DFT results

formula & system & theory & remark & result \\
\hline
H-transfer step from adsorbed CH2C(C)OH to the Rh(211) surface, CH2C(C)OH* → CHC(C)OH* + H* & - & harmonic transition-state theory on rev-vdW-DF2 & this method missed its lab check on barriers & log10 of the forward rate coefficient in s⁻¹ at 200 °C 11.3; log10 of the forward rate coefficient in s⁻¹ at 300 °C 11.6; log10 of the forward rate coefficient in s⁻¹ at 400 °C 11.8; log₁₀(k_−1/s⁻¹), reverse step, per site with θ = 1 for each reacting adsorbate, T = 300 °C 6.9 \\
the reaction cyclo[C(CH2CH3)CH2CH2CH2CH]* → cyclo[C(CH2CH3)CH2CH2CHCH]* + H* on Ru(10-15) & - & harmonic transition-state theory on RPBE//rev-vdW-DF2 & - & log10 of the forward rate coefficient in s⁻¹ at 200 °C 11.9; log10 of the forward rate coefficient in s⁻¹ at 300 °C 12.1; log10 of the forward rate coefficient in s⁻¹ at 400 °C 12.4; log₁₀(k_−1/s⁻¹), reverse step, per site with θ = 1 for each reacting adsorbate, T = 300 °C 7.2; log10 of the reactive sticking probability at 300 °C -1.6 \\
H-transfer step from adsorbed (CH3)3CNH2 to the Ir(111) surface, (CH3)3CNH2* → CH3C(CH2)(CH3)NH2* + H* & - & harmonic transition-state theory on RPBE//rev-vdW-DF2 & - & log10 of the forward rate coefficient in s⁻¹ at 200 °C 4.2; log10 of the forward rate coefficient in s⁻¹ at 300 °C 5.7; log10 of the forward rate coefficient in s⁻¹ at 400 °C 6.7; log₁₀(k_−1/s⁻¹), reverse step, per site with θ = 1 for each reacting adsorbate, T = 300 °C 5.8; log10 of the reactive sticking probability at 300 °C -8.8 \\
SiF3* → SiF2* + F* on the Si-terminated Mo5Si3(110) surface & - & harmonic transition-state theory on r2SCAN+rVV10//rev-vdW-DF2 & the same calculation in rev-vdW-DF2 missed its lab check on barriers & log10 of the forward rate coefficient in s⁻¹ at 200 °C 6.0; log10 of the forward rate coefficient in s⁻¹ at 300 °C 7.2; log10 of the forward rate coefficient in s⁻¹ at 400 °C 8.0; log₁₀(k_−1/s⁻¹), reverse step, per site with θ = 1 for each reacting adsorbate, T = 300 °C 9.4 \\
surface dissociation step CH2CH* + * → CH2C* + H* on Ni/Si-terminated NiSi(111) & - & harmonic transition-state theory on r2SCAN+rVV10//rev-vdW-DF2 & the same calculation in rev-vdW-DF2 missed its lab check on barriers & log10 of the forward rate coefficient in s⁻¹ at 200 °C -7.5; log10 of the forward rate coefficient in s⁻¹ at 300 °C -3.8; log10 of the forward rate coefficient in s⁻¹ at 400 °C -1.2; log₁₀(k_−1/s⁻¹), reverse step, per site with θ = 1 for each reacting adsorbate, T = 300 °C -1.6 \\
C2H6* → C2H5* + H* on the Mo/N-terminated β-Mo2N(001) surface & - & harmonic transition-state theory on optB88-vdW//rev-vdW-DF2 & the same calculation in rev-vdW-DF2 missed its lab check on barriers & log10 of the forward rate coefficient in s⁻¹ at 200 °C 5.0; log10 of the forward rate coefficient in s⁻¹ at 300 °C 6.2; log10 of the forward rate coefficient in s⁻¹ at 400 °C 7.0; log₁₀(k_−1/s⁻¹), reverse step, per site with θ = 1 for each reacting adsorbate, T = 300 °C 6.0; log10 of the reactive sticking probability at 300 °C -5.4 \\
formation of CHCHCHCHCH(ad) from an adsorbed Cp ligand on (110)-oriented molybdenum & - & harmonic transition-state theory on rev-vdW-DF2 & this method missed its lab check on barriers & log10 of the forward rate coefficient in s⁻¹ at 200 °C 6.7; log10 of the forward rate coefficient in s⁻¹ at 300 °C 7.8; log10 of the forward rate coefficient in s⁻¹ at 400 °C 8.6; decadic logarithm of the backward rate coefficient in s⁻¹ at 300 °C 2.9 \\
Al(CH3)3Br* decomposition to Al(CH3)2Br* + CH3* on an Al-terminated γ-TiAl(110) slab & - & harmonic transition-state theory on r2SCAN+rVV10//rev-vdW-DF2 & the same calculation in rev-vdW-DF2 missed its lab check on barriers; the slab's lower magnetic state isn't used & log10 of the forward rate coefficient in s⁻¹ at 200 °C 4.8; log10 of the forward rate coefficient in s⁻¹ at 300 °C 6.0; log10 of the forward rate coefficient in s⁻¹ at 400 °C 6.8; log₁₀(k_−1/s⁻¹), reverse step, per site with θ = 1 for each reacting adsorbate, T = 300 °C 1.1 \\
reaction HMe-amd* → Me-amd* + H* on Ni-terminated δ-Ni2Si(100) (axes b < a < c) & HMe-amd: N,N'-dimethylacetamidine, Me-amd: N,N'-dimethylacetamidinate & harmonic transition-state theory on rev-vdW-DF2 & this method missed its lab check on barriers & log10 of the forward rate coefficient in s⁻¹ at 200 °C 5.4; log10 of the forward rate coefficient in s⁻¹ at 300 °C 6.8; log10 of the forward rate coefficient in s⁻¹ at 400 °C 7.8; log₁₀(k_−1/s⁻¹), reverse step, per site with θ = 1 for each reacting adsorbate, T = 300 °C 5.9; log10 of the reactive sticking probability at 300 °C 0.0 \\
reaction cyclo[CCHCHCHCHCHCHCH]* → CHCHCHCHCCHCHCH* on Al-terminated θ-CuAl2(001) & - & harmonic transition-state theory on optB88-vdW//rev-vdW-DF2 & the same calculation in rev-vdW-DF2 missed its lab check on barriers; the surface itself rearranges & log10 of the forward rate coefficient in s⁻¹ at 200 °C 1.8; log10 of the forward rate coefficient in s⁻¹ at 300 °C 3.7; log10 of the forward rate coefficient in s⁻¹ at 400 °C 5.0; decadic logarithm of the backward rate coefficient in s⁻¹ at 300 °C 0.5 \\
CH3C(CH3)NC(CH3)N* dissociation into CH3C(CH3)N* and CH3CN* on the Co/Si-terminated CoSi(100) surface & - & harmonic transition-state theory on r2SCAN+rVV10//rev-vdW-DF2 & the same calculation in rev-vdW-DF2 missed its lab check on barriers; the energy of spin polarization is rev-vdW-DF2's; the slab's lower magnetic state isn't used & log10 of the forward rate coefficient in s⁻¹ at 200 °C 6.4; log10 of the forward rate coefficient in s⁻¹ at 300 °C 7.5; log10 of the forward rate coefficient in s⁻¹ at 400 °C 8.3 \\